Computed values

| Crystal | Case | Functional | Remark | Result |
|---|---|---|---|---|
| amorphous InGaZnO4 | O atom (bonded to 1 In and 2 Ga at 1.85 to 2.19 Å), defect-free, quenched sample 3 | LAK on r2SCAN geometries | such values missed their lab check; a learned potential made the glass | quadrupole coupling C_Q of ¹⁷O 3.95 MHz |
| amorphous SiO2 with 4.1 OH per nm² | 3-hexyne adsorbed, 1.45 nm² cell | HSE06-D3(BJ)//r2SCAN+rVV10 | not checked against measurements; one patch of a glass that a learned potential made; the slab has a lower form | molecular adsorption energy (negative if bound) -0.93 eV |